First-principles data

r2SCAN predicts that tetragonal Mg$_{6}$AgSn [P4/mmm, no. 123] has a density of 3.670 g/cm³, a mean distance to the nearest neighbour of 3.052 Å, a lattice constant a of 4.382 Å, a lattice constant c of 8.776 Å and a mean distance from the Ag site to its 12 nearest neighbours of 3.057 Å.